Within Boltzmann equation in r2SCAN, Mg2TaN3 (Cmc21) is found to have a r2SCAN BTE coherent share of κ_lat at room temperature of 0.44 %, a κL,max/κL,min at room temperature (r2SCAN, BTE) of 1.20, a minimum over directions of the lattice thermal conductivity κl at room temperature from r2SCAN Boltzmann transport of 31.35 W/(m·K), an average relative linewidth ⟨Γ/ω⟩ at room temperature from the r2SCAN phonon Boltzmann equation of 0.59 % and a directionally averaged lattice contribution to the thermal conductivity at room temperature (DFT, r2SCAN) of 33.7 W/(m·K).